{"compound": "delafossite CuGaO2", "space_group": "R-3m", "system": "temperature: 600, bands: hse06, doping: 21", "method": "Boltzmann transport at a constant relaxation time (r2SCAN's bands fitted to HSE06's, with spin-orbit coupling)", "peak power factor with holes at 600 K for 10 fs [μW/(cm K²)]": 87.1, "peak power factor with holes at 600 K for 10 fs along the best axis [μW/(cm K²)]": 118.0, "ratio of the best axis's peak power factor with holes at 600 K to the worst axis's at that doping": 4.6}
{"compound": "ZnGaAlSiN4", "space_group": "I-4", "system": "temperature: 600, bands: hse06, doping: 21", "method": "Boltzmann transport at a constant relaxation time (r2SCAN's bands fitted to HSE06's, with spin-orbit coupling)", "peak power factor with holes at 600 K for 10 fs [μW/(cm K²)]": 37.9, "peak power factor with holes at 600 K for 10 fs along the best axis [μW/(cm K²)]": 49.8, "ratio of the best axis's peak power factor with holes at 600 K to the worst axis's at that doping": 2.5}
{"compound": "ZnAl2SnN4 (zinc aluminum tin nitride)", "space_group": "I-4", "system": "temperature: 600, bands: hse06, doping: 21", "method": "Boltzmann transport at a constant relaxation time (r2SCAN's bands fitted to HSE06's, with spin-orbit coupling)", "peak power factor with holes at 600 K for 10 fs [μW/(cm K²)]": 80.2, "peak power factor with holes at 600 K for 10 fs along the best axis [μW/(cm K²)]": 85.3, "ratio of the best axis's peak power factor with holes at 600 K to the worst axis's at that doping": 1.2}
{"compound": "KInO2 (potassium indium oxide)", "space_group": "R-3m", "system": "temperature: 600, bands: hse06, doping: 21", "method": "Boltzmann transport at a constant relaxation time (r2SCAN's bands fitted to HSE06's, with spin-orbit coupling)", "peak power factor with holes at 600 K for 10 fs [μW/(cm K²)]": 77.3, "peak power factor with holes at 600 K for 10 fs along the best axis [μW/(cm K²)]": 104.5, "ratio of the best axis's peak power factor with holes at 600 K to the worst axis's at that doping": 4.5}